{"formula": "α-chromium(111)", "case": "5.7 Å thick film", "xc": "r²SCAN+rVV10", "remark": "doubtful", "vacuum work function [eV]": 4.15, "lab value": "Cr (Im-3m): work function = 4.5 eV (in vacuum)"}
{"formula": "rock-salt ZrC", "sg": "Fm-3m", "case": "(001) surface, 7.1 Å film", "xc": "GGA-PBE", "vacuum work function [eV]": 3.80, "lab value": "ZrC (Fm-3m): work function = 3.8 eV"}
{"formula": "gallium selenide", "case": "Ga-site Hg (Hg_Ga) in a sheet, 25% Hg-doped, at an in-plane biaxial strain of -1%", "xc": "PBE+D3(BJ)", "remark": "doubtful", "vacuum work function [eV]": 5.92}
{"formula": "ordered Ta0.5Nb0.5C(11-20)", "sg": "P-6m2", "case": "11.0 Å thick film", "xc": "GGA-PBE", "vacuum work function [eV]": 4.01}
{"formula": "Ge3C(11-20)", "sg": "P3m1", "case": "5.4 Å thick film", "xc": "GGA-PBEsol", "vacuum work function [eV]": 4.58}
{"formula": "CsNaAu2", "sg": "P4/mmm", "case": "(110) surface, 11.1 Å film", "xc": "revPBE", "vacuum work function [eV]": 2.79}
{"formula": "CuS2", "sg": "Pa-3", "case": "(001) surface, 11.5 Å film", "xc": "r²SCAN+D3(BJ)", "vacuum work function [eV]": 5.23}
{"formula": "Mg3Sn", "sg": "Pm-3m", "case": "(111) surface, 7.7 Å film", "xc": "GGA-PBEsol", "vacuum work function [eV]": 3.85}
{"formula": "Nb2MoN3(100)", "sg": "Cmcm", "case": "8.8 Å thick film", "xc": "DFT-LDA", "vacuum work function [eV]": 4.17}
{"formula": "orthorhombic platinum silicide(010)", "case": "3.6 Å thick film", "xc": "GGA-PBEsol", "vacuum work function [eV]": 5.06, "lab value": "PtSi (Pnma): work function = 4.97 eV"}
{"formula": "β-SbO2", "sg": "C2/c", "case": "(100) surface, 8.7 Å film", "xc": "r²SCAN", "vacuum work function [eV]": 5.33}
{"formula": "ordered Hf0.5Zr0.5N(010)", "sg": "C2/m", "case": "6.4 Å thick film", "xc": "r²SCAN", "vacuum work function [eV]": 3.95}
{"formula": "Al3Co(111)", "sg": "Pm-3m", "case": "6.5 Å thick film", "xc": "DFT-LDA", "vacuum work function [eV]": 4.54}
{"formula": "TaNbS2Se2", "sg": "C2/m", "case": "two-dimensional structure, 1 monolayer", "xc": "DFT-LDA", "vacuum work function [eV]": 5.24}
{"formula": "TiVO4(100)", "sg": "I-4m2", "case": "3.8 Å thick film", "xc": "GGA-PBEsol", "vacuum work function [eV]": 4.73}
{"formula": "WSiC2(11-20)", "sg": "R3m", "case": "9.3 Å thick film", "xc": "GGA-PBEsol", "vacuum work function [eV]": 4.72}
{"formula": "Zr2NiP(010)", "sg": "P21/m", "case": "3.6 Å thick film", "xc": "GGA-PBE", "vacuum work function [eV]": 3.50}
{"formula": "CdCl2-type cobalt chloride", "sg": "R-3m", "case": "two-dimensional structure, 1 monolayer", "xc": "DFT-LDA", "vacuum work function [eV]": 5.92}
{"formula": "trigonal tellurium(0001)", "sg": "P3221", "case": "9.9 Å thick film", "xc": "HSE", "vacuum work function [eV]": 4.68, "lab value": "Te (P3121): work function = 4.8 eV (approximate value)"}
{"formula": "palladium ditelluride(001)", "sg": "Pa-3", "case": "16.9 Å thick film", "xc": "GGA-PBE", "remark": "doubtful: the k-mesh, or the interpolation on it, may be too coarse", "vacuum work function [eV]": 4.67}
{"formula": "HfVNiSi2", "sg": "I-4m2", "case": "(100) surface, 5.6 Å film", "xc": "GGA-PBEsol", "vacuum work function [eV]": 4.27}
{"formula": "indium(10-10)", "sg": "P63/mmc", "case": "11.4 Å thick film", "xc": "PBE+rVV10L", "vacuum work function [eV]": 3.92, "lab value": "In (I4/mmm): work function = 4.1 eV"}
{"formula": "nickel selenide(11-20)", "sg": "R3m", "case": "4.9 Å thick film", "xc": "GGA-PBE", "vacuum work function [eV]": 4.84}
{"formula": "ZrMoS4", "sg": "Pmmn", "case": "sheet, 1 layer", "xc": "DFT-LDA", "vacuum work function [eV]": 6.36}
{"formula": "germanium telluride", "case": "film, in (100) orientation,, approx. thickness 12 Å, Cd instead of the outermost Ge", "xc": "revPBE", "vacuum work function [eV]": 4.40}
{"formula": "CeNi2SiGe(100)", "sg": "I4mm", "case": "4.1 Å thick film", "xc": "optB86b-vdW", "vacuum work function [eV]": 4.07}
{"formula": "hexagonal close-packed nickel(10-10)", "case": "6.5 Å thick film", "xc": "GGA-PBE", "vacuum work function [eV]": 4.96, "lab value": "Ni (Fm-3m): work function = 5 eV (approximate value, photoelectric)"}
{"formula": "IrRhNiAl3", "sg": "P4mm", "case": "(110) surface, 6.3 Å film", "xc": "GGA-PBE", "vacuum work function [eV]": 4.85}
{"formula": "PtCoOSe(11-20)", "sg": "R3m", "case": "7.9 Å thick film", "xc": "GGA-PBE", "vacuum work function [eV]": 4.94}
{"formula": "ZrTiN2", "sg": "P-6m2", "case": "(11-20) surface, 9.1 Å film", "xc": "PW91", "vacuum work function [eV]": 3.63}
{"formula": "AuIn4(110)", "sg": "Ccce", "case": "8.5 Å thick film", "xc": "GGA-PBEsol", "vacuum work function [eV]": 4.03}
{"formula": "WTa3O8(010)", "sg": "Cmmm", "case": "10.6 Å thick film", "xc": "GGA-PBE", "vacuum work function [eV]": 4.34}